amorphous In-Ga-Zn-O (In:Ga:Zn = 1:4:1), O atom (neighbours Ga at 1.80 Å (which has 4 O), Ga at 1.92 Å (6 O), Ga at 1.93 Å (5 O)), defect-free quenched configuration #2, spectral broadening 1 eV, measured ZnO peak used as the energy calibration standard / r2SCAN with a full core hole (remark: such values missed their lab check; a learned potential made the glass) / oxygen K-edge XAS onset (0.25 Mb cross-section threshold): 532.77 eV / center of gravity of the O K-edge absorption from 528 to 548 eV: 539.39 eV / location of the 1st of 3 maxima in the O K-edge absorption cross-section: 535.0 eV / O K-edge XAS peak position (peak 2 of 3): 538.6 eV / O K-edge photoabsorption peak location (no. 3 of 3): 540.4 eV
Hf(CH₃)* + H* -> Hf* + CH₄* on HfN(100) (Hf/N termination) / harmonic transition-state theory on rev-vdW-DF2 (remark: this method missed its lab check on barriers; the saddle is only one stage's, and another may be higher; a lower minimum lies just before the saddle; DFT didn't follow the whole path) / log10 of the site-normalized forward rate constant in s⁻¹ at unit coverages, 200 °C: 1.1 / log10 of the site-normalized forward rate constant in s⁻¹ at unit coverages, 300 °C: 3.3 / log10 of the site-normalized forward rate constant in s⁻¹ at unit coverages, 400 °C: 4.9
α-cristobalite SiO2(101) with 4.9 single silanols per nm², band of the antisymmetric C-H stretch of CH3 bonded to N (the lower in wavenumber of 2 such; 7 modes per cell) at the reacting site after the step Mg-O-H* + Hf(NMe2)4 → Mg-O-Hf(NMe2)3* + HNMe2 (earlier: MgCp2 binds at O-H and loses Cp as CpH, then H2O replaces the grafted group's Cp with OH, releasing CpH), 1.6 nm² cell / r2SCAN+rVV10 (remark: the product may have lower forms) / mean bond distance of the stretching bonds: 1.101 angstrom / bond-projected interatomic force constant in Cartesian coordinates: 27.5 eV/Å²
AlN (space group P63mc), Na on Al's site at the threading screw (c-type) dislocation, Burgers vector [0001], line along [0001], lowest core structure found, one defect per 10.0 Å of line / DFT-r2SCAN (remark: not checked against measurements) / Fermi level above the bulk VBM at which the defect at the core changes between charge states +2 and -1: 1.54 eV / Fermi level above the bulk VBM at which the defect at the core changes between charge states -1 and -2: 2.22 eV / ε(+1/0) − E_VBM in the bulk: 0.54 eV / ε(0/-1) − E_VBM in the bulk: 0.85 eV / ε(-1/-2) − E_VBM in the bulk: 1.41 eV
gallium mononitride, calcium–phosphorus defect pair (Ca_Ga–P_N), N↑ − N↓ equivalent to 0 μB at q = +3 and 1 μB at q = +2, higher-lying local minimum at q = +2 / DD-r2SCAN (remark: it has rearranged away from the named sites; one charge is never the lowest (negative U); the same atoms are lower as another defect; a lower electronic state was found; such values missed their lab check) / energy released on relaxing charge state +3 from the equilibrium geometry of charge state +2 to its own: 1.65 eV / energy released on relaxing charge state +2 from the equilibrium geometry of charge state +3 to its own: 2.19 eV
initially adsorbate-free Cu(111) slab with H added at an areal density of 27.3 nm⁻², recoil ejection of Cu from the surface, kick along the outward normal to Cu, 9 Cu-Cu and 4 Cu-H bonds to the surface, 0.98 Å below the highest atom, 0.66 nm² cell at 0 K / DFT-r2SCAN / mean length of its Cu–Cu bonds with the surface prior to the kick: 2.65 angstrom / mean length of its Cu-H bonds to the surface before the kick: 1.77 angstrom / Bader effective charge of the struck copper atom before momentum transfer: 0.32 e / mean Bader charge ⟨q_Cu⟩ of its bonding partners before the recoil: 0.24 e / mean Bader charge ⟨q_H⟩ of its bonding partners before the recoil: -0.25 e
amorphous In-Ga-Zn-O (In:Ga:Zn = 3:2:1), Zn atom (bonded to 4 O at 1.88 to 2.01 Å), defect-free quenched configuration #3 / DFT-r2SCAN (remark: such values missed their lab check; a learned potential made the glass) / ⁶⁷Zn quadrupole coupling constant (C_Q): -23.2 MHz / asymmetry parameter of the nuclear quadrupole interaction: 0.39
rock salt Al0.67Sc0.33N with As on 8.33% of the anion sites, stress-free, one quasi-random Al32Sc16N44As4 cell / DFT-PBEsol (remark: not checked against measurements) / cell parameter a: 4.343 angstrom
cleavage of fluorine from surface-bound PF₂, with PF and F both staying adsorbed, on NiAl(100) terminated by aluminum / harmonic transition-state theory on RPBE//rev-vdW-DF2 (remark: further bonds break past the saddle) / log10(k_rev/s⁻¹) at 300 °C, per site at unit coverages: 1.3
cubic elemental silicon (space group #227), substitutional Cr on the Si site at the 90° Shockley partial dislocation, Burgers vector 1/6⟨112⟩, line along ⟨110⟩, glide plane (111), core structure: glide set, with the single-period reconstruction, one defect per 15.4 Å of line / dielectric-dependent r2SCAN hybrid on r2SCAN geometries (remark: the same calculation in r2SCAN missed its lab check) / binding energy to the dislocation (positive = attractive) for a mid-gap Fermi level, charge state -1 at the core and 0 in the bulk: 1.20 eV
Zn/MgO(100) (single adatom, bare surface), adsorbed without reacting with the surface / rev-vdW-DF2 (remark: the same calculation in r2SCAN+rVV10 missed its lab check) / −E_ads, relative to the free atom (positive for stable adsorption): 0.16 eV
the reaction HF* → F* + H* on Ru/Si-terminated CsCl-type RuSi(110) precovered with 14.4 F per nm², 0.97 nm² cell / RPBE//rev-vdW-DF2 (remark: the layer has a lower arrangement that the search missed; the surface itself rearranges; counts from the reactant's rearranged layer; the search may have missed a lower arrangement of the layer; may include a further rebuilding of the surface; the layer is metastable; it binds differently on the clean surface) / change in apparent activation energy relative to the clean surface, both measured from the gas phase: 1.10 eV
ferroelectric orthorhombic hafnium(IV) oxide, lanthanum–tantalum defect pair (La_Hf–Ta_Hf), charge +1, spin 1/2, about C1 symmetry, nucleus: O with 1 O at 2.07 Å, 2 Hf at 2.08 to 2.09 Å and 1 La at 2.31 Å, with the most spin / DFT-HSE06 (remark: a lower, rearranged state exists; the electron may be partly the host's own) / principal component of A(¹⁷O) with the smallest absolute value: 25.5 MHz / ¹⁷O principal hyperfine coupling constant (middle by magnitude): 26.5 MHz / largest-magnitude principal value of the ¹⁷O hyperfine tensor: -231 MHz / core-polarization contribution to the ¹⁷O isotropic hyperfine coupling constant: 73.6 MHz
Ge-doped BP (F-43m, 6.25% of B sites substituted, 2.7×10²¹ cm⁻³), periodic dopants in the neutral charge state, lattice vectors of the r2SCAN-relaxed undoped host, spin-orbit effects omitted / LAK on r2SCAN geometries (remark: not checked against measurements) / rigid-band EF − E_CBM of the pure host at equal electron concentration: 0.460 eV / rigid-band DOS at EF of the host at the same n-type carrier concentration: 9.4e+21 per eV per cm³
the reaction CH3N(C)CH2CNCH* → CH3N(C)CH2CNC* + H* on Co(0001) / r2SCAN+rVV10//rev-vdW-DF2 (remark: not checked against measurements; its magnetic state may differ from rev-vdW-DF2's) / reaction energy at infinite separation of the adsorbed species: -0.15 eV
reaction H2O* → OH* + H* on Si-terminated IrSi(011) (axes b < a < c) precovered with 5.1 OH per nm², surface cell area 1.57 nm² / harmonic transition-state theory on optB88-vdW//rev-vdW-DF2 (remark: the same calculation in rev-vdW-DF2 missed its lab check on clean surfaces' barriers) / log₁₀ of the forward rate constant kf (s⁻¹) at 200 °C: 3.0 / log₁₀ of the forward rate constant kf (s⁻¹) at 300 °C: 4.7 / log₁₀ of the forward rate constant kf (s⁻¹) at 400 °C: 5.9 / common logarithm of the reaction probability per surface collision from the gas phase at 300 °C, layer blocking not included: -5.6